| crystal | space group | method | remark | highest-frequency Γ mode without LO–TO splitting [cm^-1] |
|---|---|---|---|---|
| ordered Nb2BSn0.5Ge0.5 | #187 | DFT-PBEsol | without LO-TO splitting | 633 |
| Sr4Mg3 | I4/mmm | SevenNet-0 (machine-learned potential) | without LO-TO splitting | 174 |